Calculated properties

1. gas-phase reaction [MnCl2]2 → 2 MnCl2: ωB97M-V//PBE0-D3(BJ) (remark: not checked against measurements; spin-contaminated; a ground state's spin is unsure) dissociation enthalpy at 298 K 149.2 kJ mol⁻¹, ΔGr at 298 K and 1 bar 101 kJ mol⁻¹, ΔGr at 500 K and 1 bar 66 kJ mol⁻¹, ΔGr at 700 K and 1 bar 32 kJ mol⁻¹
2. gas-phase reaction [BaCl2]2 → 2 BaCl2: r2SCAN-D4//PBE0-D3(BJ) (remark: not checked against measurements) dissociation enthalpy at 298 K 219.8 kJ mol⁻¹
3. gas-phase reaction [Lu(NEt2)3]2 → 2 Lu(NEt2)3: ωB97M(2)//PBE0-D3(BJ) (remark: not checked against measurements) dissociation enthalpy at 298 K 248.7 kJ mol⁻¹
4. the gas-phase reaction [Cd(NEtMe)2]2 → 2 Cd(NEtMe)2: r2SCAN-D4//PBE0-D3(BJ) (remark: not checked against measurements) dissociation enthalpy at 298 K 141.8 kJ mol⁻¹
5. gas-phase reaction Cu3Cl3 → 3 CuCl: ωB97M-V//PBE0-D3(BJ) (remark: not checked against measurements; unsure, as CCSD(T) disagrees) enthalpy of dissociation at 298 K 520.1 kJ mol⁻¹
6. the gas-phase reaction [GaH2Cl]2 → 2 GaH2Cl: PBE0-D3(BJ) (remark: not checked against measurements) dissociation enthalpy at 298 K 108.1 kJ mol⁻¹, reaction entropy change at 298 K, 1 bar 159 J/(mol K)
7. the gas-phase reaction [AlMe2F]2 → 2 AlMe2F: CCSD(T)//PBE0-D3(BJ) dissociation enthalpy at 298 K 186.5 kJ mol⁻¹
8. the gas-phase reaction B2H6 → 2 BH3: PBE0-D3(BJ) (remark: not checked against measurements) dissociation enthalpy at 298 K 191.4 kJ mol⁻¹, reaction entropy change at 298 K, 1 bar 144 J/(mol K)
9. gas-phase reaction [MgMe2]2 → 2 MgMe2: PBE0-D3(BJ) (remark: not checked against measurements) dissociation enthalpy at 298 K 107.7 kJ mol⁻¹, reaction entropy change at 298 K, 1 bar 126 J/(mol K)
10. the gas-phase reaction [SbI3]2 → 2 SbI3: CCSD(T)//PBE0-D3(BJ) (remark: not checked against measurements; the dimer is a loose pair) dissociation enthalpy at 298 K 33.9 kJ mol⁻¹
11. gas-phase reaction Hf2Br8 → 2 HfBr4: optB88-vdW//PBE0-D3(BJ) (remark: not checked against measurements) enthalpy of dissociation at 298 K 17.0 kJ mol⁻¹
12. gas-phase reaction [ZnHBr]2 → 2 ZnHBr: r2SCAN-D4//PBE0-D3(BJ) (remark: not checked against measurements) dissociation enthalpy at 298 K 73.4 kJ mol⁻¹
13. the gas-phase reaction [LiI]2 → 2 LiI: CCSD(T)//PBE0-D3(BJ) dissociation enthalpy at 298 K 187.9 kJ mol⁻¹
14. gas-phase reaction [Cu(OH)]2 → 2 Cu(OH): r2SCAN-D4//PBE0-D3(BJ) (remark: not checked against measurements) dissociation enthalpy at 298 K 222.9 kJ mol⁻¹
15. the gas-phase reaction [BeI2]2 → 2 BeI2: CCSD(T)//PBE0-D3(BJ) (remark: not checked against measurements) dissociation enthalpy at 298 K 90.3 kJ mol⁻¹
16. gas-phase reaction [GaCl2(NH2)]2 → 2 GaCl2(NH2): CCSD(T)//PBE0-D3(BJ) (remark: not checked against measurements) dissociation enthalpy at 298 K 233.2 kJ mol⁻¹
17. the gas-phase reaction [Ta(NMe2)5]2 → 2 Ta(NMe2)5: r2SCAN-D4//PBE0-D3(BJ) (remark: not checked against measurements; the dimer is a loose pair) dissociation enthalpy at 298 K 23.3 kJ mol⁻¹
18. the gas-phase reaction [Sc(SH)3]2 → 2 Sc(SH)3: CCSD(T)//PBE0-D3(BJ) (remark: not checked against measurements) dissociation enthalpy at 298 K 242.5 kJ mol⁻¹
19. the gas-phase reaction Co2(CO)8 → 2 Co(CO)4: PBE0-D3(BJ) (remark: not checked against measurements; the dimer is a loose pair) dissociation enthalpy at 298 K 83.8 kJ mol⁻¹, reaction entropy change at 298 K, 1 bar 219 J/(mol K)
20. gas-phase reaction Al2I6 → 2 AlI3: optB88-vdW//PBE0-D3(BJ) (remark: not checked against measurements) enthalpy of dissociation at 298 K 93.7 kJ mol⁻¹
21. gas-phase reaction [GaCl2Br]2 → 2 GaCl2Br: r2SCAN-D4//PBE0-D3(BJ) dissociation enthalpy at 298 K 94.4 kJ mol⁻¹
22. gas-phase reaction [CaMe2]2 → 2 CaMe2: r2SCAN-D4//PBE0-D3(BJ) (remark: not checked against measurements) dissociation enthalpy at 298 K 225.5 kJ mol⁻¹
23. gas-phase reaction [Y(OMe)3]2 → 2 Y(OMe)3: ωB97M(2)//PBE0-D3(BJ) (remark: not checked against measurements) dissociation enthalpy at 298 K 255.8 kJ mol⁻¹
24. gas-phase reaction [CuH]2 → 2 CuH: CCSD(T)//PBE0-D3(BJ) (remark: not checked against measurements) dissociation enthalpy at 298 K 140.1 kJ mol⁻¹